Within RPBE, Li6NbAsO8 [P2] is found to have an average electron effective mass of 1.50 mₑ.